Ac2K3PuS6 (C2/m) / r2SCAN+rVV10 shifted to the HSE06 gap / refractive index at 589 nm (nearly perpendicular to the ab plane): 1.97 / refractive index at 589 nm (at 3° from a): 2.09 / refractive index at 589 nm (along b): 2.10
Ca2O6RhSn (P2_1/c) / r2SCAN shifted to the HSE06 gap / refractive index at 589 nm (at 3° from c): 1.32 / refractive index at 589 nm (along b): 1.45 / refractive index at 589 nm (nearly perpendicular to the bc plane): 3.31
O4PbRb2Sn (Pmn2_1) / r2SCAN shifted to the HSE06 gap / refractive index at 589 nm (along a): 2.03 / refractive index at 589 nm (along b): 1.89 / refractive index at 589 nm (along c): 1.90
Bi2O9PbTa2 (Cmcm) / r2SCAN shifted to the HSE06 gap / refractive index at 589 nm (along a): 2.35 / refractive index at 589 nm (along b): 2.43 / refractive index at 589 nm (along c): 2.39
AsNa4S8Y3 (R-3m) / r2SCAN shifted to the HSE06 gap / refractive index at 589 nm (across c): 2.79 / refractive index at 589 nm (along c): 2.48
scheelite-type MoO4Sr (I4_1/a) / r2SCAN shifted to the HSE06 gap / refractive index at 589 nm (across c): 2.04 / refractive index at 589 nm (along c): 1.99 [experiment: refractive index = 1.867 (in the basal plane, n_infinity, electronic long-wavelength limit), refractive index = 1.9258 (at 589 nm, along c)]
AuCs2MnS4 (Amm2) / r2SCAN+rVV10 shifted to the HSE06 gap / refractive index at 589 nm (along a): 2.69 / refractive index at 589 nm (along b): 1.74 / refractive index at 589 nm (along c): 2.24
AlGaHgS2Se2 (C2) / r2SCAN+rVV10 shifted to the HSE06 gap / refractive index at 589 nm (along b): 2.66 / refractive index at 589 nm (along a): 2.66 / refractive index at 589 nm (perpendicular to the ab plane): 2.81